DFT results

crystal	space group	case	theory	remark	result
In8O11N	P1, no. 1	long dopant–dopant distance	r2SCAN	-	lattice constant a 7.904 Å; lattice constant b 7.914 Å; lattice constant c 7.975 Å; shortest distance between the two N atoms 4.292 Å
In10Al2AsPSb10	P1	-	PBE	doubtful: it includes the strain energy of another functional's geometry	energy of mixing from In5AlPSb5 and In5AlAsSb5 in the Cm structure 0.090 meV/atom
WMoSi4	C2/m, no. 12	-	LDA	-	volume 13.1 Å³/atom
In2TeSe	P6_3mc, no. 186	-	PBEsol+D3	-	shear modulus (Hill average) 15.37 GPa; Young's modulus (Hill average) 39.74 GPa; elastic constant C11 60.09 GPa; elastic constant C12 21.35 GPa; elastic constant C13 18.59 GPa; elastic constant C33 51.42 GPa
ZnCdRh4O8	F-43m, no. 216	-	r2SCAN	doubtful	hole mass (harmonic mean over directions) 2.105 m_e
15R-silicon carbide	-	substitutional phosphorus impurity at the silicon site (PSi) (site 4 of 5), 1/20 substitution	PBE	-	substitution energy 1.80 eV
PdSeS	Pca21	(010) surface, 17.1 Å film	PBEsol	-	work function 5.06 eV
CdZn5O6	P3m1, no. 156	-	HSE06	-	theoretical widest gap near the Fermi level 1.719 eV; theoretical gap between filled and empty levels 1.719 eV